First-principles data

| Compound | Space group | System | Theory | Remark | Result | observed |
|---|---|---|---|---|---|---|
| PbSn3Te4 | Pm-3m | - | r2SCAN+rVV10 with the gap of HSE06, with independent particles | - | imaginary part of the film's refractive index at 248 nm 1.98; real part of the film's complex refractive index at 248 nm 0.53 | - |
| Zn2Ga3RhO8 | R-3m, No. 166 | - | HSE | - | calculated minimum direct energy gap 3.64 eV | - |
| C12H9BNF5 | P1 | - | r2SCAN+rVV10 | - | elastic shear modulus 3 GPa; elastic modulus 9 GPa | - |
| Li2Ga3AlAs2Te4 | Cm, No. 8 | - | r²SCAN | - | elastic shear modulus 18 GPa; elastic modulus 46 GPa | - |
| BaHgGeTe4(120) surface | Ama2, No. 40 | - | r²SCAN | perhaps lowered by a distortion | E_surf 0.33 J/m2 | - |
| Ba4ZnGaN4 | P-1, No. 2 | - | optB86b-vdW | - | ρ_calc 5.56 g cm⁻³; decomposition energy (negative if stable) 26 meV atom⁻¹ | - |
| CsCuZnTiSe4 | Ama2, No. 40 | - | HSEsol | - | calculated minimum direct energy gap 2.46 eV; calculated fundamental gap including spin–orbit effects 2.45 eV; ρ_calc 4.69 g cm⁻³; decomposition energy (negative if stable) 12 meV atom⁻¹ | - |
| CaBeAlSiAs | P3m1 | - | r²SCAN | - | V/N 19.6 Å3/atom | - |
| CaPd5(11-21) surface | P6/mmm, No. 191 | - | r²SCAN | - | E_surf 1.39 J/m2 | - |
| NiZnAs | F-43m, No. 216 | spin-orbit: if heavy | r²SCAN | - | ρ_ph(300 K) along the best-conducting direction (r2SCAN, SOC-corrected where applicable) 19.00 uOhm cm; maximum-to-minimum directional resistivity ratio from r2SCAN with any spin-orbit coupling correction 1.00; ρ_ph(77 K) from Ziman's formula (r2SCAN, with any SOC correction) 3.54 uOhm cm; phonon-limited TCR at 300 K (r2SCAN, including any SOC correction) 0.353 % per K; r2SCAN Drude scattering time τ of electrons at 300 K, including any SOC correction 6.5 fs; Drude plasma frequency from r2SCAN, SOC-corrected where applicable 6.30 eV | - |
| Ag2CdO4 | I41/amd, No. 141 | - | Boltzmann equation in the hybrid HSE06 | - | off-diagonal fraction κ_OD/κ_L at 300 K from phonon Boltzmann transport at the HSE06 level 3.78 %; ratio of maximum to minimum directional lattice thermal conductivity at 300 K from the Boltzmann transport equation with HSE06 9.05; phonon thermal conductivity κ_ph in the direction where it is lowest, from the Boltzmann equation with HSE06 at 300 K 2.49 W/(m K); mean relative phonon linewidth at 300 K (BTE, HSE06) 1.65 %; average κ_L at 300 K (HSE06, BTE) 15.84 W/(m K); κ_l,avg (HSE06, T = 300 K, grain size 50 nm) 8.9 W/(m K) | - |
| Li3SbSe3 | Pna21, No. 33 | - | r2SCAN+rVV10 | - | ρ_calc 4.07 g cm⁻³; decomposition energy (negative if stable) 10 meV atom⁻¹; atomisation energy per atom 3.26 eV per atom | - |
| BaIr2Be2 | I4/mmm | - | GGA-PBEsol | - | K_0 77 GPa | - |
| ScAl6N7 | P63, No. 173 | - | r²SCAN | - | static ε_r 9.3 | - |
| CuBe3BS5 | C2221 | - | r²SCAN | - | ΔE_f -0.90 eV per atom | - |
| ZnBe2Se3 | Cc, No. 9 | - | DD-RSH-CAM with spin-orbit coupling | - | calculated smallest vertical gap relative to the band gap E_g, both from DD-RSH-CAM 0.43 eV | - |
| Ti3GeN | Cmcm, No. 63 | spin-orbit: if heavy | r²SCAN | - | electrical resistivity of a square nanowire 8 nm wide at 300 K (r2SCAN, with any SOC correction) 23.0 uOhm cm | - |
| CaAu2Ga8 | I4/mmm | (105) surface | GGA-PBEsol | - | workfunction 4.27 eV | - |
| CsHgBSe3 | Cmcm, No. 63 | - | HSEsol | - | calculated E_gap 1.93 eV | - |
| niggliite (PtSn) | - | - | r2SCAN+rVV10 | - | calculated E_gap 0.00 eV | band gap = 0 eV (B8_1, a metal, no gap) |
| Sr2CaMn6O9 | Immm, No. 71 | - | r2SCAN+U | - | elastic shear modulus 54 GPa; elastic modulus 140 GPa | - |
| Sr3IrO6(010) surface | P21/c, No. 14 | - | r²SCAN | - | E_surf 1.17 J/m2 | - |
| Y3C2S | P63/mmc, No. 194 | - | GGA-PBEsol | - | K_0 120 GPa | - |
| ScTa2S6 | P-31m, No. 162 | - | r2SCAN+rVV10 | - | net spin moment 0.11 μB per atom | - |
| LiGa6Si | Imma, No. 74 | - | HSE | - | calculated E_gap 0.89 eV | - |
| ScHf5CuTe2 | Amm2, No. 38 | - | r2SCAN+rVV10 | - | net spin moment 0.00 μB per atom | - |
| Heusler Co2FeSn(331) surface | Fm-3m, No. 225 | - | r²SCAN | - | E_surf 1.90 J/m2 | - |
| GaAs5 | Pbam, No. 55 | - | r2SCAN+rVV10 | - | K_0 33 GPa | - |
| Ca2V3O8 | C2/m, No. 12 | - | r2SCAN+U | the magnetic order is undecided | maximum atomic magnetic moment μ_max 0.81 μ_B; magnetisation μ_0M 0.22 T; magnetic energy difference ΔE = E_other − E_FM (lowest-energy other order) 0.0 meV per magnetic atom | - |
| beta-RuP4 | P-1 | temperature: 600, bands: hse06, carriers: holes, doping: 19 | phonons at Γ and the response to a field (r2SCAN) | - | static dielectric constant ε_s (AMSET input) 19.0; effective polar-optical-phonon (POP) energy 39 meV | - |
| BaZn2O3 | Immm, No. 71 | - | r²SCAN | - | ε_∞ 4.37; lowest zone-centre optical mode frequency 91 1/cm; top of the phonon spectrum at Γ with the LO–TO correction applied 607 1/cm; mean polar phonon frequency 158 1/cm | - |
| WMoB8 | P-6m2 | - | time-dependent r2SCAN | - | position of the main maximum of −Im(1/ε) in TD-DFT 26.1 eV | - |